Computed values

compound  symmetry  system  observed  functional  result
gamma''-NbNi3  -  -  -  DFT-PBEsol  near-Fermi-level density of states (DOS, window half-width ≈ 0.2 eV) 0.417 states/eV per atom; mean magnitude of the group velocity on the Fermi surface 4.032 10⁵ m/s
Ti2Au  I4/mcm  -  -  r2SCAN+SOC  near-Fermi-level density of states (DOS, window half-width ≈ 0.2 eV) 1.303 states/eV per atom
Ta5Cu  Cmmm  -  -  HISS  near-Fermi-level density of states (DOS, window half-width ≈ 0.2 eV) 0.872 states/eV per atom
HfTaGaC  P-3m1  (11-20) in-plane biaxial strain of +1%, no out-of-plane cell relaxation  -  r2SCAN+SOC  near-Fermi-level density of states (DOS, window half-width ≈ 0.2 eV) 0.288 states/eV per atom; strain-induced change in total energy 3.843 meV atom⁻¹; ⟨σ_∥⟩ (tension positive) 4.037 GPa
Pb2In2STe4  R3m  -  -  TASK  near-Fermi-level density of states (DOS, window half-width ≈ 0.2 eV) 0.194 states/eV per atom
Pt2IrSi3  P4/mmm  -  -  r2SCAN-L  near-Fermi-level density of states (DOS, window half-width ≈ 0.2 eV) 0.445 states/eV per atom
hexagonal Mn3Ge  -  -  ordered moment = 2.4 μB (D0_19, for Mn, 77 K, composition Mn3.4Ge)  BLYP  near-Fermi-level density of states (DOS, window half-width ≈ 0.2 eV) 1.415 states/eV per atom; near-E_F spin polarization -7.90 %; largest atomic spin magnetic moment 2.741 μ_B
ScRhGa5  P4/mmm  -  -  DFT-PBEsol  near-Fermi-level density of states (DOS, window half-width ≈ 0.2 eV) 0.296 states/eV per atom; arithmetic mean of the Voigt and Reuss shear moduli 46.17 GPa; Hill-averaged Young's modulus 120.6 GPa; elastic constant C11 178.6 GPa; elastic constant C12 43.00 GPa; elastic constant C13 79.41 GPa
Lu2HfN3  P-3m1  constrained to the Y2HfN3 lattice  -  DFT-r2SCAN  near-Fermi-level density of states (DOS, window half-width ≈ 0.2 eV) 0.170 states/eV per atom
IrRh3  Pmmm  -  -  r2SCAN+SOC  near-Fermi-level density of states (DOS, window half-width ≈ 0.2 eV) 1.178 states/eV per atom; mean magnitude of the group velocity on the Fermi surface 4.307 10⁵ m/s
LaZn2Al2  P4/mmm  -  -  DFT (LDA)  near-Fermi-level density of states (DOS, window half-width ≈ 0.2 eV) 0.285 states/eV per atom
Ca2CuAuO4  P4/mmm  -  -  LAK  near-Fermi-level density of states (DOS, window half-width ≈ 0.2 eV) 0.538 states/eV per atom